We ran PBE0-D3(BJ)/SMD//B3LYP-D4 on the oxidation of the Ge–Ge bond in the Ge model cluster GeF3-GeH3 by aqueous H2O2 (3 further explicit waters, etchant at 1 mol/L, multistep oxidation) (remark: this method missed its lab check; no saddle was found, so a constrained structure stands in for it) and found that its ΔG(TS3, Ge–O cleavage + H transfer) vs. separated reactants at 25 °C is 60.9 kJ mol⁻¹.
When the reaction [C4H10O3P]H* + Hf(NMe2)4 → [C4H10O3P]Hf(NMe2)3* + HNMe2 (Hf(NMe2)4 = tetrakis(dimethylamido)hafnium) at a full inhibitor layer of butylphosphonic acid (bound by BuPO3H2 → PC4H10O3* + H*; 3.8 per nm²) on bare C54-TiSi2(001) slab (1.57 nm² cell) is calculated with optB88-vdW//r2SCAN+rVV10 (remark: not checked against measurements; other bonds change too; the slab has a lower form), the reaction energy with the products still adsorbed, referenced to the separated reactants is -1.56 eV and the reaction energy between isolated reactants and isolated products is -0.55 eV.
We ran rev-vdW-DF2 on the reaction CH2CHCH2* + O* → CH2CCH2* + OH* on the Ir(211) surface (remark: a much lower path may exist) and found that its breaking C-H bond distance at the TS is 1.35 Å, its H–O distance in the transition state, forming bond is 1.27 Å, its TS imaginary mode frequency with a frozen slab (absolute value) is 1451 cm⁻¹, its net Bader charge of the adsorbate at the transition state is -0.79 e and its ZPE(TS) − ZPE(reactant state) is -0.16 eV.
When a surface Al atom (bonded to F and 4 O, and to F of the adsorbate; 1.8 Å below the adsorbate-free surface's top heavy atom) beside intact adsorbed MoF6 on amorphous Al2O3 surface at a coverage of 7.2 F atoms per nm² (coverage 0.90 per nm²) is calculated with r2SCAN on r2SCAN+rVV10 geometries (remark: one small patch, and a learned potential made the glass; the surface is metastable, as it has a lower form; at best metastable, as a reacted form is lower), the net Bader charge of the aluminum atom in the ground state is 2.53 e and the QTAIM charge of Al in the presence of the core hole, including the hole's charge is 3.01 e.
When a Be_Si center in zinc blende silicon carbide (in its lowest form at each charge) is calculated with HSE06 hybrid DFT (remark: not checked against measurements), the relaxation volume in charge state -1 with the Fermi level at the valence band maximum is 0.1 Å^3, the relaxation volume of the defect with charge -1, electron chemical potential at the CBM is 0.5 Å^3, the slope of defect formation energy vs. (001) biaxial tensile strain, charge state -1, Fermi level at VBM is -2 meV/%, the lowest slope of formation energy vs. tensile strain among defect orientations, uniaxial stress along [110], charge -1, Fermi level at the valence band maximum is -6 meV/% and the strain coefficient of the formation energy (tension positive) for uniaxial loading along [110] with free lateral relaxation, most positive over orientations, charge -1, Fermi level at E_V is 4 meV/%.
We ran rev-vdW-DF2 on Pt5 cluster adsorbed on clean AlN(10-10) (lowest form found, unreacted with the surface) (remark: the same calculation in r2SCAN+rVV10 missed its lab check; a larger cell may hold a lower, longer shape; the program warned about an electronic state) and found that its E_b = (E_slab + n E_atom − E_cluster/slab)/n is 4.95 eV.
We ran rev-vdW-DF2//r2SCAN+rVV10 on an inhibitor layer of acetic acid (bound by AcOH + H* → C2H3O2* + H2) on Si(100)-2×1:H, with a single H on every dimer atom (1.18 nm² cell) (remark: r2SCAN+rVV10 missed its lab check on layers' densities and losses; this layer may not form) and found that its reaction energy per added molecule from 5.1 to 5.9 per nm² is -0.62 eV and its reaction energy per added molecule from 5.9 to 6.8 per nm² is -0.66 eV.
When an O_i center in ordered Hf0.5Zr0.5O2 (space group Pc) (an ordered alloy, in its lowest form at each charge) is calculated with HSE06 hybrid DFT (remark: not checked against measurements), the Ω_rel at q = 0 is 6.5 Å^3, the strain derivative of the formation energy in charge state 0 under tensile biaxial strain in the (001) plane is -39 meV/% and the dE_f/dε (uniaxial stress ∥ [100], tensile ε > 0, q = 0) is -19 meV/%.
When Mo migration by the vacancy mechanism in Ti (space group P63/mmc) (on Ti's site, paired with a vacancy of Ti) is calculated with r2SCAN meta-GGA (remark: not checked against measurements; a lower path may be missing), the activation energy for migration in three dimensions is 0.39 eV and the E_saddle,max (solute hops) − E_min (solute–vacancy pair) is 0.39 eV.
We ran optB88-vdW//r2SCAN+rVV10 on the reaction MoO2Cl2 → MoO2Cl2* (in which the surface's O-Si bond parts) at a full inhibitor layer of butanethiol (bound by BuSH → C4H9S* + H*; 0.7 per nm²) on dried a-SiO2 with strained, exposed Si sites and 1.4 free OH/nm² (1.45 nm² cell) (remark: not checked against measurements; an unconfirmed saddle; one patch of a glass that a learned potential made; the slab has a lower form) and found that its transition-state energy referenced to the reactants at infinite separation is -0.58 eV and its E_a from the adsorbed state is 0.16 eV.
When one zinc atom on an unsupported 1H-WS2 monolayer with a pair of sulfur vacancies stacked directly above one another in the two faces is calculated with r2SCAN+rVV10 (remark: not checked against measurements), the E_b for penetration through the sheet, from the landing site is 3.37 eV.
We ran r2SCAN meta-GGA on a Ga atom (bonded to 4 O; 3.48 Å from the defect) at interstitial H (charge -1; as a hydroxyl; nearest metals Ga at 2.6 Å, Ga at 2.6 Å, Zn at 3.1 Å, Zn at 3.1 Å and Zn at 3.2 Å) in amorphous InGaZnO4 generated with a cooling rate of 3 K/ps (remark: such values missed their lab check; a learned potential made the glass; metals trap two of the electrons, and in HSE06 such forms are almost never as stable as charge +1; includes a lasting rearrangement of the glass) and found that its ⁷¹Ga QCC (C_Q) is 17.8 MHz and its quadrupolar asymmetry parameter η_Q is 0.34.
We ran harmonic transition-state theory on rev-vdW-DF2 on the reaction MoOI* → MoO* + I* on Si-terminated hexagonal MoSi2(10-11) (remark: this method missed its lab check on barriers; the surface itself rearranges) and found that its log10 of the reverse reaction rate per site in s⁻¹ at unit coverages and 300 °C is 7.9.
When one Ti atom on free-standing monolayer InSe with one Se vacancy in the upper face is calculated with HSE06+rVV10 on r2SCAN+rVV10 geometries (remark: not checked against measurements; from below, a trap on the path costs more to leave; leaving the opening costs more), the activation energy for passing through the sheet from above, starting from the landing site is 0.64 eV and the E_b(bottom→top) through the sheet, referenced to the landing site is 0.30 eV.
When the reaction HfCl4 → HfCl3* + Cl* at a full inhibitor layer of C6H6 (bound by C6H6 → C6H5* + ½ H2; 2.7 per nm²), less one molecule per cell, on bare W(110) (1.48 nm² cell) is calculated with r2SCAN+rVV10 (remark: not checked against measurements), the reaction energy with the products still adsorbed, referenced to the separated reactants is -2.89 eV.
When *NH3 → *NH2 + *H on C2H5*-precovered Ru(10-15), 5.9 C2H5* nm⁻² (1.35 nm² cell) is calculated with r2SCAN+rVV10//rev-vdW-DF2 (remark: the same calculation in rev-vdW-DF2 missed its lab check on clean surfaces' barriers; the layer has a lower arrangement that the search missed; the layer rearranges into a higher form than its reference, and a lower one may exist; the search may have missed a lower arrangement of the layer; any barrier to entering the layer is left out), the TS energy vs. gas-phase reactant is -0.02 eV.